Simulation summary

According to transition-state theory on rev-vdW-DF2//r2SCAN+rVV10, the reaction O-H* + SiMe2(NMe2)2 → O-SiMe2(NMe2)* + HNMe2 (SiMe2(NMe2)2 = bis(dimethylamino)dimethylsilane) on hydroxylated m-ZrO2(-111) surface (4.5 bridging OH/nm²) (1.33 nm² cell, gas at 10 Pa) (remark: this method missed its lab check on sticking probabilities) has a log10 of the reverse rate constant in s⁻¹ (250 °C) of -1.5 and a log10 of the reaction probability per collision (250 °C) of -4.7.
According to ωB97M-V/SMD//B3LYP-D4 with no outer waters, the aqueous conversion of [MoO2(C2H2O3)(OH)(H2O)]⁻ (distorted octahedral, singlet, ligand bound by 1 alcohol O and 1 carboxyl O) to [MoO2(C2H2O3)(OH)]⁻ (square pyramidal, singlet, ligand bound by 1 alcohol O and 1 carboxyl O) (balanced by liquid water; ligand, in any protonation state: glycolate) (remark: not checked against measurements) has a standard Gibbs energy change at 25 °C of -7.1 kJ/mol.
According to r2SCAN, an O atom (bonded to 2 In and 1 Zn; 2.98 Å from the defect) at an O vacancy (charge +2; the missing O was bonded to 1 In and 2 Ga; nearest metals Ga at 1.9 Å, Ga at 2.0 Å, In at 2.4 Å, Ga at 3.3 Å and Ga at 3.5 Å) in reduced-density amorphous InGaZnO4 (ρ = 4.75 g cm⁻³) (remark: such values missed their lab check; a learned potential made the glass) has a quadrupole coupling C_Q of ¹⁷O of 6.23 MHz and a field-gradient asymmetry η of 0.37.
According to r2SCAN + transition-state theory, an interstitial H2 molecule in amorphous In-Ga-Zn oxide (In:Ga:Zn = 1:3:2) (mean over sites beside voids) (remark: a learned potential made the glass; not checked against measurements) has a log10 of the lowest-barrier hop's rate per second (charge 0, from H2 to one H on metal and a hydroxyl, at 100 °C) of 3.0, a log10 of the lowest-barrier hop's rate per second (charge 0, from H2 to one H on metal and a hydroxyl, at 250 °C) of 5.5 and a log10 of the lowest-barrier hop's rate per second (charge 0, from H2 to one H on metal and a hydroxyl, at 400 °C) of 7.0.
According to HSE06 on r2SCAN geometries, an In atom (bonded to 6 O at 2.13 to 2.38 Å) in amorphous 4:2:3 indium-gallium-zinc oxide (defect-free, quenched sample 4) (remark: such values missed their lab check, which had only other elements; a learned potential made the glass) has a quadrupole coupling C_Q of ¹¹⁵In of 244 MHz.
According to r2SCAN, interstitial H paired with interstitial H in germanium (in its lowest form at each charge) has a lowest principal value of the elastic dipole (positive if it expands the crystal) (charge 0) of 2.8 eV, a middle principal value of the elastic dipole (positive if it expands the crystal) (charge 0) of 3.0 eV and a highest principal value of the elastic dipole (positive if it expands the crystal) (charge 0) of 3.0 eV.
According to PBEsol, wurtzite Ga0.75Sc0.25N with B on 4.17% of the cation sites (stress-free, one quasi-random Ga34Sc12B2N48 cell, uniform polarization reversal through the layered hexagonal structure) has a spontaneous polarization (half the charge switched along c) of 122.2 μC/cm².
At the HSE06 on r2SCAN geometries level, an O atom (neighbours Ga at 1.86 Å (which has 4 O), Zn at 2.11 Å (4 O), Zn at 2.30 Å (5 O), In at 2.39 Å (6 O); 2.46 Å from the defect) at interstitial H (charge 0; as H on metal; nearest metals Zn at 1.7 Å, Ga at 2.0 Å, In at 2.9 Å, In at 3.0 Å and Ga at 3.2 Å) in amorphous 2:1:2 indium-gallium-zinc oxide (remark: a learned potential made the glass; the structure isn't a minimum in HSE06; this form is never the stable one in HSE06) shows an isotropic ¹⁷O hyperfine coupling of -32.7 MHz, a principal ¹⁷O hyperfine value (smallest in size) of -4.0 MHz, a principal ¹⁷O hyperfine value (middle in size) of -4.7 MHz and a principal ¹⁷O hyperfine value (largest in size) of -89.4 MHz.
At the r2SCAN level, an O atom (bonded to 2 In and 2 Ga; 3.76 Å from the defect) at an O vacancy holding one H (charge -1; as H on metal; the missing O was bonded to 1 In and 2 Ga; nearest metals Ga at 1.6 Å, Ga at 2.2 Å, In at 2.5 Å, Ga at 2.7 Å and Ga at 3.5 Å) in amorphous 2:3:1 indium-gallium-zinc oxide (remark: not checked against measurements; a learned potential made the glass; it may ionize in a larger cell; metals trap two of the electrons, and in HSE06 such forms are almost never as stable as charge +1; without the cell's charged background, about 0.2 eV higher per unit of positive charge; with the core hole its sign may differ) shows an initial-state O 1s binding-energy shift (relative to its element's mean in the defect-free film) of 0.22 eV and an initial-state O 1s binding-energy shift (relative to the same atom without the defect) of -0.20 eV.
At the harmonic transition-state theory on optB88-vdW//rev-vdW-DF2 level, the reaction NH3* + F* → NH2* + HF* on Mo(111) (remark: the same calculation in rev-vdW-DF2 missed its lab check on barriers; a lower minimum lies just before the saddle) shows a log10 of the forward rate constant in s⁻¹ (200 °C, per site at unit coverages) of 2.1, a log10 of the forward rate constant in s⁻¹ (300 °C, per site at unit coverages) of 3.8 and a log10 of the forward rate constant in s⁻¹ (400 °C, per site at unit coverages) of 5.0.
At the PBE0-D3(BJ)//ωB97X-D3(BJ) level, cleavage of the PtBr–O bond in gas-phase PtOBr (remark: not checked against measurements; a ground state's spin is unsure) shows a bond dissociation energy at 0 K of 3.88 eV.
At the r2SCAN+rVV10 level, the reaction [C2H5S]* + HfCl4 → Cl* + [C2H5S]HfCl3* at a full inhibitor layer of diethyl sulfide (bound by Et2S → C2H5S* + C2H5*; 2.7 per nm²) on bare W(110) (1.48 nm² cell) (remark: an unconfirmed saddle) shows a Bader charge of the reacting W atom at the transition state of 0.16 e, a Bader charge of the reacting S atom at the transition state of -0.68 e, a Bader charge of the reacting Hf atom at the transition state of 2.13 e and a Bader charge of the reacting Cl atom at the transition state of -0.66 e.
According to HSE06 on r2SCAN+rVV10 geometries, a 5-layer stack of BN in Ab Bc Ca Ac Cb stacking (sites lettered from the bottom, anions in capitals) (remark: not checked against measurements) has a computed band gap of 5.36 eV.
According to HSE06-D3(BJ)//r2SCAN+rVV10, the reaction Si2H6(g) → SiH3* + SiH3* (dissociative adsorption) at the two atoms of one dimer (bare Si and bare Si) on otherwise H-covered Si(001)-2×1, with one As atom in the nearest like top site that isn't bonded to the site (no H on As, 2.36 nm² cell) (remark: not checked against measurements) has an adsorption energy before reaction (negative if bound) of -0.66 eV and a reaction energy (from the separated reactants to the product) of -2.89 eV.
According to RPBE, (10-13)[1-210] STGB in hcp Re (remark: not checked against measurements) has a work of separation of 5.62 J/m².
According to a mean-field microkinetic model on RPBE//rev-vdW-DF2 (worse than guessing on published processes), the Rh(C2H4)2Cp/O2/NH3 thermal ALD process for Rh on Rh(111) (doses: 10 Pa for 2 s then 100 Pa for 10 s then 100 Pa for 10 s, with 5 s purges) (remark: this model missed its lab check; the model has no sink for the precursor's carbon, so any that stays limits growth; etching; that may be false, as this functional puts deposition too far uphill; the outcome rests on a by-product's vapour pressure, which is very unsure; etching may be this functional's error) has a net Rh growth per cycle (400 °C) of -1.5 atoms/nm².